orthorhombic SiAs2 (Pbam), sheet, 2 layers | rVV10 | electron affinity (EA) 4.13 eV
VTeSe4 (C2/m), sheet, 1 layer | HSEsol (remark: doubtful) | electron affinity (EA) 5.50 eV
SrGaSiH (P3m1, #156), (11-20) surface plane, 4.2 Å film | r²SCAN | electron affinity (EA) 3.11 eV
Ba2YTaO6 (I4/m), (100) surface, 8.9 Å film | PBEsol | electron affinity (EA) 2.18 eV
CaAg2S2 (P-3m1, #164), (11-20) surface plane, 4.1 Å film | LDA+SOC | electron affinity (EA) 3.68 eV
Cd3HgS2Se2 (R3m), (11-20) surface, 10.5 Å film | PBEsol | electron affinity (EA) 4.63 eV
CdZn2S3 (Cc, #9), (0 1 0) surface plane, 11.7 Å film | PBEsol | electron affinity (EA) 4.01 eV
PbAt2 (R-3m, #166), 2D slab, 2 layers | LDA | electron affinity (EA) 4.32 eV
Pb5S3Se2 (C2/m, #12), (1 1 0) surface plane, 8.0 Å film | PBEsol | electron affinity (EA) 3.75 eV
YAlN2 (Pna21), (010) surface, 3.5 Å film | r²SCAN | electron affinity (EA) 1.66 eV
Ba2CaS3 (Immm, #71), (1 0 0) surface plane, 4.3 Å film | PBEsol | electron affinity (EA) 1.70 eV
Ti3Pt2NiSi3 (P3m1, #156), (11-20) surface plane, 8.1 Å film | r²SCAN | electron affinity (EA) 4.05 eV
Mg2Nb2O7 (C2/m, #12), (0 1 0) surface plane, 13.1 Å film | HSE06 | electron affinity (EA) 2.87 eV
LiBaP (P63/mmc), (11-20) surface, 11.2 Å film | vdW-DF3-opt2 | electron affinity (EA) 2.68 eV
CdZn4SeTe4 (Imm2, #44), (1 0 0) surface plane, 8.6 Å film | HSE06 | electron affinity (EA) 3.32 eV
SrAg2Te2 (C2/c, #15), (0 1 0) surface plane, 8.8 Å film | PBEsol | electron affinity (EA) 2.60 eV
Ga3P2As (Cc, #9), (0 1 0) surface plane, 11.7 Å film | r²SCAN+D4 | electron affinity (EA) 4.09 eV
BaCaCdPAs (Cmc2_1, #36), (1 1 0) surface plane, 12.7 Å film | BEEF-vdW | electron affinity (EA) 2.51 eV
BTO (C2/m, #12), (0 0 1) surface plane, 18.1 Å film | PBEsol | electron affinity (EA) 3.19 eV; vs experimental value: BaTiO3 (phase not stated): electron affinity = 3.82 eV (conduction band minimum relative to vacuum)
CdZnS2, thin (110)-oriented layer, about 10 Å thick ({21-30} on the underlying hexagonal axes), with Te for the outermost S | HISS | electron affinity (EA) 3.70 eV
AsS2, neutral S vacancy defect (VS) (next to 1 S) in a sheet, 30-atom cell | HISS | electron affinity (EA) 3.49 eV
Ag2CdSiS3Te (Cm, #8), (0 1 0) surface plane, 7.9 Å film | PBEsol | electron affinity (EA) 4.15 eV
SrCF (C2/m, #12), (0 1 0) surface plane, 8.1 Å film | LDA | electron affinity (EA) 1.47 eV
Ba2SnBi2 (Cmc2_1, #36), (1 0 0) surface plane, 9.4 Å film | HISS | electron affinity (EA) 2.41 eV